Computed values

| compound | space group | theory | formation energy [eV atom⁻¹] |
|---|---|---|---|
| Cd2ZnGaSi2As5S | P1 | HSEsol | -0.3 |
| Ni4CoTa2 | No. 12 | r2SCAN | -0.3 |
| Ta6AuLi5Cs12O24 | No. 8 | r2SCANh | -2.4 |
| Sn3V2Ti3 | No. 193 | r2SCAN | -0.3 |